Computed values

crystal & symmetry & case & method & remark & result \\
\hline
wurtzite ZnO & P63mc & As on O's site, charge 0, spin 1/2, about Cs symmetry, nucleus: Zn with 3 O at 1.95 to 1.97 Å and 1 As at 2.33 Å, 2.33 Å from the atom with the most spin, mean of 2 alike & HSE & - & quadrupole coupling constant of ⁶⁷Zn 13.7 MHz; quadrupole asymmetry parameter 0.59; ∫(ρ↑ − ρ↓) dV over the atom's Voronoi cell 0.051 electrons; s contribution to the site's PAW-sphere spin magnetisation 0.004 electrons; local p-channel spin population (PAW-sphere projection) 0.013 electrons; N$_d$↑ − N$_d$↓ in the atom's PAW sphere 0.015 electrons \\
near-interfacial V_O in an amorphous Al$_2$O$_3$/InGaZn$_4$O$_7$ bilayer, both layers amorphous & - & interface 1, depth 3.7 Å into a-InGaZn$_4$O$_7$, CN(In) = 1, CN(Zn) = 3, Fermi energy at the a-InGaZn$_4$O$_7$ VBM, molecular O$_2$ as reference & r²SCAN & one site in one model; not converged with the cell's size; a lower structure may be missing; not checked against measurements & ΔE$_f$, charge state +2 1.13 eV \\